Computed values

| Crystal | Symmetry | Case | Theory | Remark | Result |
|---|---|---|---|---|---|
| wurtzite BeO | P6₃mc, hexagonal | diffusion of Be-site Ga via Be vacancies, path: the lowest for long-range travel within one plane, charge -1 | r²SCAN | a rival form or path lies close; not checked against measurements | migration volume (positive if pressure raises the barrier) 2.6 Å³; slope of the migration barrier with tensile biaxial strain in the (001) plane 16 meV/%; slope of the migration barrier with tensile strain under uniaxial stress along [100] (minimum over orientations) 0 meV/%; slope of the migration barrier with tensile strain under uniaxial stress along [100] (maximum over orientations) 15 meV/% |
| θ-Al₂O₃ | - | diffusion of Al-site Be via Al vacancies, path: the lowest for long-range travel along one line, charge -4 | r²SCAN | the pair may not be bound; a rival form or path lies close; not checked against measurements | migration volume (positive if pressure raises the barrier) 5.1 Å³; slope of the migration barrier with tensile biaxial strain in the (001) plane -259 meV/%; slope of the migration barrier with tensile strain under uniaxial stress along [100] 51 meV/% |
| wurtzite ZnO | P63mc | Be migration by the vacancy mechanism, path: the lowest for long-range travel, on Zn's site, paired with a vacancy of Zn, charge -2 | r²SCAN | a rival form or path lies close; not checked against measurements | migration volume (positive if pressure raises the barrier) 7.5 Å³; slope of the migration barrier with tensile biaxial strain in the (001) plane -97 meV/%; slope of the migration barrier with tensile strain under uniaxial stress along [100] (minimum over orientations) -41 meV/%; slope of the migration barrier with tensile strain under uniaxial stress along [100] (maximum over orientations) -18 meV/% |
| zinc-blende GaP | F-43m | Zn migration by the interstitial mechanism, path: the lowest for long-range travel, charge 0 | GGA-PBEsol | a rival form or path lies close; not checked against measurements | migration volume (positive if pressure raises the barrier) -1.1 Å³; slope of the migration barrier with tensile biaxial strain in the (001) plane (minimum over orientations) -23 meV/%; slope of the migration barrier with tensile biaxial strain in the (001) plane (maximum over orientations) 65 meV/%; slope of the migration barrier with tensile strain under uniaxial stress along [110] (minimum over orientations) -16 meV/%; slope of the migration barrier with tensile strain under uniaxial stress along [110] (maximum over orientations) 46 meV/% |